Computed values

PBEsol ΔSCF on r2SCAN+rVV10 geometries predicts that an Al atom (bonded to H and 2 C, and to 2 Ru of the surface) of intact adsorbed AlHMe2 on H-covered Ru(0001) (θ = 1 ML, fcc sites) (coverage = 0.99/nm2) (remark: not checked against measurements; a bond of the surface opens) has a core-level Al 2p3/2 binding-energy shift (relative to Al bonded to H and 2 C in gaseous AlHMe2, after adding the adsorbate-free surface's work function) of -2.29 eV.
GGA-PBEsol gives one Hf adatom at the triangular-microfaceted B step of the Pt(111) surface (remark: the same calculation in r2SCAN+rVV10 missed its lab check on metal adatoms; one such structure, met by chance) an adsorption energy referenced to the free atom, for the incorporated or reconstructed state of -10.075 eV.
r2SCAN+rVV10 gives the TiN/o-Hf0.5Zr0.5O2/TiN stack in short circuit ((001)-oriented Pca2_1 film, Ti-terminated (111) electrodes) (8 cation planes thick, ordered alloy, rock-salt TiN strained to fit the film, abrupt single-domain model, polarization counted from cubic fluorite, with Y in place of all the outermost cations and 1/2 O removed for each outermost cation at its top interface, polarized toward the top interface, planes counted from the interface that the polarization points away from) (remark: not checked against measurements) a layer-averaged cation Bader charge (cation layer 7) of 2.65 e and a layer-averaged cation Bader charge (cation layer 8) of 1.91 e.
HSE06 gives a magnesium–nitrogen defect pair (Mg_Zr–N_O) in m-zirconium dioxide (charge +2, spin 1/2, on the O site with 3 Zr at a mean 2.09 Å, about C1 symmetry, nucleus: Zr with 7 O at 2.05 to 2.29 Å, 3.09 Å from the atom with the most spin) (remark: the isotropic part is numerically unsure by about 3 MHz; the isotropic part lacks core polarization) an A(⁹¹Zr) principal value (smallest in magnitude) of -12.1 MHz, an intermediate-magnitude principal value of the ⁹¹Zr hyperfine tensor of -12.3 MHz and a zirconium-91 principal hyperfine coupling (largest in magnitude) of -21.3 MHz.
r2SCAN molecular dynamics gives one impact of a neutral 5 eV H atom on Si(100)-(2×1), with one F on each dimer atom (incident along the normal, aimed at a point 0.1 Å from the highest Si atom, on a line that passes 0.59 Å from F 1.5 Å above the top and 0.10 Å from Si at the top, slab at 0 K) (remark: not checked against measurements; one trajectory, not a mean) a number of ruptured substrate bonds in the final configuration of 0.00.
RPBE//r2SCAN+rVV10 gives the reaction CH3* → CH3(g) (desorption of a radical) at a surface In atom on InSb (110) surface, otherwise clean (adjacent to a bare antimony site, in-plane cell area 1.80 nm²) (remark: not checked against measurements) a desorption energy, ΔE_des of 0.93 eV.
rev-vdW-DF2 predicts that SiCl2I* → SiCl2* + I* on Si-terminated HfSi(210) (b < c < a) has a length of the breaking Si-I bond in the transition state of 3.30 Å, a transition-state imaginary-mode wavenumber with immobile slab atoms, sign dropped of 62 cm-1, a net Bader charge on the adsorbate in the activated complex of -0.89 e and a zero-point vibrational energy correction to the forward reaction barrier of -0.01 eV.
HISS + one-dimensional multiphonon theory with HSE06 coupling predicts that a silicon–vacancy defect pair (Si_As–V_As) in ZB gallium(III) arsenide (spin magnetic moments of 0 and 1 μB in charge states +2 and +1, respectively) (remark: one charge is never the lowest (negative U); from an extrapolated curve; such values missed their lab check badly, and real capture can be far faster) has a direct multiphonon hole capture cross-section at room temperature, charge state +1 of 3.4e-16 cm².